| compound | symmetry | system | method | remark | result |
|---|---|---|---|---|---|
| HCOOH(a) → HCOO(a) + H(a) on the Ir(100) facet | - | - | RPBE//rev-vdW-DF2 | - | forward activation barrier from the adsorbed reactant 0.32 eV; transition-state energy referenced to the vapour-phase reactant 0.12 eV |
| (CH3)2NNH2 adsorbed on Ru(0001) precovered with 1.9 chd per nm² | - | 1.59 nm² cell, chd: 1,3-cyclohexadiene | RPBE//rev-vdW-DF2 | the same calculation in rev-vdW-DF2 missed its lab check on clean surfaces | adsorption energy (negative values indicate binding) 0.17 eV |
| Si2Cl6 adsorbed on the mixed cobalt/silicon-terminated (100) face of CoSi already covered with 3.4 CO species per square nanometer | - | A = 1.17 nm² | optB88-vdW//rev-vdW-DF2 | the same calculation in rev-vdW-DF2 missed its lab check on clean surfaces | adsorption energy (negative values indicate binding) -1.22 eV |
| first intermediate in the aqueous oxidation of the Ge-Ge bond of GeH2(OH)-GeH3 (a cluster model of germanium) by H2O2 with HCl | - | 3 further explicit waters, etchant at 1 mol/L, its parts already together, multistep oxidation; at this point: adduct | ωB97M-V/SMD//B3LYP-D4 | - | WBI of the Ge–Ge bond to the leaving group 0.97; IAO atomic charge at the Ge centre 0.62 e; IAO atomic charge on the departing Ge atom 0.31 e |
| amorphous multicomponent oxide with In, Ga and Zn cations in a mole ratio of 1:3:6 | - | Zn atom (bonded to 4 O; 2.65 Å from the defect) at interstitial H (charge +1; as a hydroxyl; nearest metals Zn at 2.3 Å, Zn at 2.4 Å, Ga at 2.5 Å, Zn at 2.6 Å and Ga at 2.7 Å) | LAK on r2SCAN geometries | such values missed their lab check; a learned potential made the glass | ⁶⁷Zn NQCC (C_Q) 28.7 MHz |
| substitutional Ti on W sites at the WSi2(110)/TaN(0001) interface (tetragonal WSi2, Ta-terminated WC-type TaN) | - | 1 solute per 0.71 nm², 4:9 surface unit cell match, twist angle 0.2°, TaN strain 3.1% and 2.3% | DFT (PBEsol) | the same calculation in r2SCAN missed its lab check; an idealized interface, with no sites tried inside the TaN; the conductor would break within itself first | solute-induced change in the work of separation per solute atom in the Rice-Wang model, solute on the TaN side after fracture (negative = embrittling) 1.69 eV |
| TiN | Fm-3m | beryllium diffusion by exchange with a vacancy, on the N sublattice, in a pair with one N vacancy | optB86b-vdW on r2SCAN geometries | not checked against measurements; activation energies built on it missed their lab check | barrier to long-range 3D migration 2.26 eV; highest transition-state energy among the impurity hops, referenced to the ground-state impurity–vacancy complex 2.04 eV |
| vitreous Zn2SiO4 | - | reaction Zn-O + NH3 → Zn-NH2 + H-O of one molecule with one Zn-O bond, at one 3.35 Å bond picked for a low transition state, with the attacked Zn bonded to 3 O, and the leaving O to 1 Si and 2 Zn at angles of 65°, 113° and 139° to the bond, with the molecule beside it, before it reacts | r2SCAN+rVV10 | a learned potential made the glass; other bonds change too | net atomic charge on the attacked Zn (Bader) 1.30 e; Bader charge on the leaving O atom -1.47 e; Bader charge on the N atom of the molecule -1.28 e; q_Bader(transferred H) 0.50 e |
| a shorted capacitor of polar (Pca21) ZrO2 (001) between Mo(110) electrodes | - | 8 cation planes thick, bcc Mo strained to fit the film, abrupt single-domain model, polarization counted from cubic fluorite, with 1/2 O added and 1/2 H added for each outermost cation at its top interface, at the top electrode | PBEsol with a finer k-mesh on r2SCAN+rVV10 geometries | the same calculation in r2SCAN+rVV10 missed its lab check; includes any change in the interface's bonding | change in electron Schottky barrier height on polarization reversal (P away from minus toward the electrode) -0.09 eV |
| beta-Si3N4 | - | Ti_Si-C_Si associate, charge -3, spin 1/2, about C1 symmetry, nucleus: N with 2 Si at 1.67 Å and 1 Ti at 2.04 Å, 2.04 Å from the atom with the most spin | DD-PBE0 on HSE06 geometries | - | isotropic hyperfine parameter A_iso of ¹⁴N -4.38 MHz; ¹⁴N anisotropic hyperfine constant b (A∥ = a + 2b) -0.53 MHz; CQ(¹⁴N) 1.21 MHz; integrated spin magnetization in the atom's Voronoi volume 0.014 electrons |
| aqueous-phase ligand exchange between [Pt(OH)4(H2O)2] and C2H3N3 yielding [Pt(C2H3N3)(OH)4(H2O)] + H2O | - | ligand, in any protonation state: 1,2,4-triazole | ωB97M-V/SMD//B3LYP-D4 with 12 explicit outer waters | not checked against measurements, and ωB97M-V/SMD's mean absolute error on binding constants is 2.5 log units | log10(Keq) at T = 25 °C 9.1; ΔrG⦵(25 °C) -51.9 kJ/mol |
| HfSiO4 | I41/amd | P on Si's site next to P on Si's site, in its lowest form at each charge | hybrid DFT (HSE06) | the pair may not be bound; not checked against measurements | change in defect formation energy at -1.5% volumetric strain under hydrostatic deformation, charge state -2, Fermi level at the VBM 177 meV; change in defect formation energy at +1.5% volumetric strain under hydrostatic deformation, charge state -2, Fermi level at the VBM -205 meV; change in defect formation energy at -2% biaxial strain in the (001) plane for charge state -2, with the Fermi level at the VBM 223 meV; change in defect formation energy at +2% biaxial strain in the (001) plane for charge state -2, with the Fermi level at the VBM -378 meV; strain-induced shift in formation energy for the lowest-energy defect orientation, uniaxial stress along [100], -1% strain, q = -2, EF = E_VBM 49 meV; strain-induced shift in formation energy for the lowest-energy defect orientation, uniaxial stress along [100], +1% strain, q = -2, EF = E_VBM -90 meV |
| α-Al2O3 | R-3c | interstitial Ir, charge 0, spin 1/2, about C1 symmetry, nucleus: Al with 5 O at 1.80 to 2.02 Å, 2.4 Å from the atom with the most spin | PBEsol on HSE06 geometries | this charge is never the stable one; the isotropic part lacks core polarization | ²⁷Al isotropic hyperfine coupling constant -16.8 MHz; ²⁷Al anisotropic hyperfine constant b (A∥ = a + 2b) -0.40 MHz |
| F at a subsurface interstitial site of Pd(111) | - | fluorine overlayer of 10.1 atoms/nm² (6 per cell), most loosely bound atom at its most stable interstitial site 2.15–4.3 Å deep, others left adsorbed | RPBE on rescaled rev-vdW-DF2 geometries | the same calculation in rev-vdW-DF2 missed its lab check on pure metals; metastable, as a structure with a displaced host atom lies over 1 eV lower; reference state: metastable, as a structure with a displaced host atom lies lower | ΔE relative to on-surface F 2.10 eV |
| wurtzite AlN | P63mc | C on N's site next to Ge on Al's site, charge +1, spin 1/2, about Cs symmetry, nucleus: N with 4 Al at 1.89 to 1.91 Å, 3.02 Å from the atom with the most spin, mean of 2 alike | PBEsol on HSE06 geometries | - | isotropic hyperfine parameter A_iso of ¹⁴N 3.29 MHz; ¹⁴N anisotropic hyperfine constant b (A∥ = a + 2b) 3.25 MHz; CQ(¹⁴N) 0.35 MHz; integrated spin magnetization in the atom's Voronoi volume 0.062 electrons |
| cubic Y2O3 | - | Mn_i center | hybrid DFT (HSE06) | a lower state may be missing; this method missed its lab check | maximum stable charge state 4 e; minimum stable charge q_min -1 e |
| amorphous multicomponent oxide with In, Ga and Zn cations in a mole ratio of 1:2:1 | - | Zn atom (neighbours O at 1.93, 1.93, 2.07, 2.09 and 2.26 Å; nearest metal Ga at 2.93 Å; 2.7 Å from the defect) at interstitial H (charge +1; as a hydroxyl; nearest metals In at 2.6 Å, Zn at 2.7 Å, In at 2.8 Å, Zn at 2.9 Å and In at 3.0 Å) | DFT (r2SCAN) | not checked against measurements; a learned potential made the glass; without the cell's charged background, about 0.2 eV higher per unit of positive charge; with the core hole its sign may differ | initial-state Zn 1s binding energy relative to the average for zinc in the defect-free film -0.28 eV; Zn 1s binding energy shift in the initial-state approximation, relative to the same atom without the defect 0.45 eV |
| V_Ge near the interface of SiO2 on a strain-relaxed Si0.25Ge0.75(001) substrate | - | 2.1 Å inside the Si0.25Ge0.75 at interface 2, a site bonded to 2 Ge and 2 Si, Fermi level at Si0.25Ge0.75 VBM, with Ge as reservoir | DFT (r2SCAN) | one site in one model; the carrier is trapped on other atoms nearby; not converged with the cell's size; not checked against measurements | ΔEf, charge state -1 2.59 eV; ΔEf, charge state -2 2.93 eV |
| gaseous Co(MeCp)(chd) | - | name: (1,3-cyclohexadiene)(methylcyclopentadienyl)cobalt | ωB97M-V//ωB97X-D3(BJ) | - | cobalt 3d content of the orbital vacated by vertical electron removal 84 %; carbon 2p content of the orbital vacated by vertical electron removal 11 %; root-mean-square radius of the orbital emptied on vertical ionisation 1.1 angstrom |
| amorphous InGaZnO4 (cooled at 3 K/ps) | - | O atom (bonded to 2 Ga and 1 Zn; 2.56 Å from the defect) at interstitial H (charge +1; as a hydroxyl; nearest metals Ga at 2.3 Å, Ga at 2.6 Å, In at 2.8 Å, Zn at 2.9 Å and In at 3.0 Å) | DFT (r2SCAN) | not checked against measurements; a learned potential made the glass; includes a lasting rearrangement of the glass; without the cell's charged background, about 0.2 eV higher per unit of positive charge; with the core hole its sign may differ | initial-state O 1s binding energy relative to the average for oxygen in the defect-free film -0.07 eV; O 1s binding energy shift in the initial-state approximation, relative to the same atom without the defect -0.25 eV |
| C dangling bond (backed by three C, a C on a Si site of the top layer) with added CH3 near the interface of SiO2 on the polar faces of 4H-SiC (model 4) | - | 1.1 Å inside 4H-SiC from interface 1, SiO2/4H-SiC on the (0001) Si face | hybrid DFT (HSE06) | one site in one model; the site was built around H, so may be tight; a lower structure may be missing; its depth differs with its charge; not checked against measurements | passivation reaction energy (negative if exothermic) exchanging atoms with graphite and H2 molecules (Fermi level at mid-gap of 4H-SiC) -1.60 eV; reaction energy for defect + CH4 → passivated defect + 1/2 H2 (negative if exothermic), Fermi level at midgap of 4H-SiC -0.23 eV |
| RhAl | Pm-3m | dissolved Zr, rich limits set by the pure elements or spontaneous vacancies, ignoring other compounds | optB86b-vdW on r2SCAN geometries | the same calculation in r2SCAN missed its lab check | activation energy for Al-vacancy-mediated diffusion at equilibrium under Rh-rich conditions, referenced to the most stable site 2.18 eV; Q (V_Al mechanism, equilibrium, Al-rich, from the most stable site) 3.91 eV |
| vitreous Na2Si2O5 | - | reaction Na-O + HF → Na-F + H-O of one molecule with one Na-O bond, selected Na–O bond, r = 2.2 Å, low TS and product energy, Na (attacked) bound to 3 O, O (leaving) bound to 1 Si and 2 Na at 87° and 145° to the bond | PBE0-D3(BJ) on r2SCAN+rVV10 geometries | a learned potential made the glass | calculated supercell bandgap at the Γ point prior to insertion of the molecule 5.85 eV |
| an extra Rh atom in phosphosilicate glass with one P to eight Si | - | charge +1, Fermi level at mid-gap, mean over cells' lowest sites | DD-PBE0 on r2SCAN geometries | not checked against measurements; the glass is a bond-switching model | insertion energy relative to an isolated Rh atom -2.49 eV |
| monoclinic HfO2 | P21/c | F on O's site next to In on Hf's site, charge +1, spin 1/2, on the O site with 3 Hf at a mean 2.08 Å, about C1 symmetry | r2SCAN on HSE06 geometries | - | N↑ − N↓ summed over all F atoms 0.00 electrons; N↑ − N↓ summed over all Hf atoms -0.04 electrons; N↑ − N↓ summed over all In atoms 0.00 electrons; N↑ − N↓ summed over all O atoms 1.04 electrons |
| a Ga vacancy near the interface of SiO2 on the polar faces of GaN | - | 1.2 Å into the GaN from interface 2, the N face, (000-1), of GaN against SiO2, at a site bonded to 4 N | TASK | one site in one model; shallow levels aren't counted; the defect moves or rebonds away from this site; includes a wider rearrangement of the stack | equilibrium charge state with EF = E_VBM of GaN 3 e; stable charge state for the Fermi level at the GaN conduction band minimum -3 e |
| dissociation of adsorbed SiH2I2 into adsorbed SiH2I and I on the O-covered, Si-terminated Mo3Si(110) surface (17.0 O nm⁻²) | - | A = 1.35 nm² | r2SCAN+rVV10//rev-vdW-DF2 | the same calculation in rev-vdW-DF2 missed its lab check on clean surfaces' barriers; the surface itself rearranges; the layer rearranges into a lower form than its reference; it may split as it lands; the layer has a lower arrangement that the search missed; counts from the reactant's rearranged layer; the top may be too high, as its layer is in a higher form than the reactant's; the search may have missed a lower arrangement of the layer; may include a further rebuilding of the surface; only an estimate, as no saddle converged | forward activation barrier from the adsorbed reactant 1.35 eV |
| second transition state in the aqueous cleavage of the Ge-Ge bond of Ge(GeH3)(OH)2-GeH3 (a cluster model of germanium) by F⁻ | - | 2 further explicit waters, etchant at 1 mol/L, associative path; at this point: Ge-Ge breaks | B3LYP-D4/C-PCM | - | Ge–Ge distance to the leaving group 3.538 angstrom; modulus of the imaginary frequency ωi 46 cm⁻¹ |
| bare (110) surface of NiAl | - | ordered monolayer of the thiol C6HF5S (R-SH → RS* + ½ H2, R = pentafluorophenyl) | BEEF-vdW on rev-vdW-DF2 geometries | this kind of calculation missed its lab check | most favourable monolayer density in terms of energy per molecule (of 2.89, 3.46 and 4.33) 3.46 molecules/nm² |
| substitutional Si on an Hf site near the amorphous HfO2/amorphous InGa3Zn2O8 interface | - | interface 2, depth 0.8 Å into a-HfO2, 6 oxygen neighbors | TASK | one site in one model; shallow levels aren't counted | equilibrium charge state over the entire bandgap of amorphous InGa3Zn2O8 0.00 e |
| bixbyite In2O3 | - | As_In center, In site with S6 symmetry, charge state +2 | r2SCAN + T-matrix | not checked against measurements; the defect's scattering is probably a little low; a charged defect's resonance can depend on the cell's size | first (lowest) phonon-scattering resonance frequency, from phase shifts, whether sharp or broad 3.9 THz |
| gaseous Zr(NMe2)(OH)2 | - | name: (dimethylamido)dihydroxozirconium | binary-encounter-Bethe (BEB) theory on G0W0 levels//ωB97X-D3(BJ) | not checked against measurements | maximum of the total ionization cross section σ_ion(E) for electron collisions 18.6 Å²; electron energy at the ionization cross section maximum 74 eV |